First-principles data

BaAgAl2Sn [P4/nmm] by r²SCAN+rVV10 -> E_form -0.35 eV per atom
PtTbGe₂ [Immm] by DFT-PBE -> E_form -0.87 eV per atom